Calculated properties

## trigonal niobium molybdenum nitride NbMo₃N₄ (P3̄m1)
DFT (PBE) results
mass density: 8.824 g/cm³
⟨dNN⟩: 2.189 Å
unit cell dimension a: 2.879 Å
cell parameter along the c axis: 22.90 Å

## orthorhombic tungsten zirconium tantalum silicide WZr₂TaSi₄ (Pmmm)
DFT (PBEsol) results
mass density: 8.514 g/cm³
⟨dNN⟩: 2.601 Å
unit cell dimension a: 3.642 Å
b: 4.650 Å
cell parameter along the c axis: 7.597 Å
mean bond length between the W site and its 4 nearest neighbours: 2.563 Å

## Sb3AlN3As (P3m1)
DFT (PBEsol) results
mass density: 5.980 g/cm³
⟨dNN⟩: 2.215 Å
unit cell dimension a: 3.185 Å
cell parameter along the c axis: 16.09 Å
mean distance between the Sb site and its first-shell neighbors: 2.312 Å

## rhombohedral ReRu intermetallic (R3̄m)
DFT (PBEsol) results
mass density: 17.06 g/cm³
⟨dNN⟩: 2.703 Å
unit cell dimension a: 2.703 Å
cell parameter along the c axis: 13.26 Å
shortest Ru nearest-neighbor distance: 2.703 Å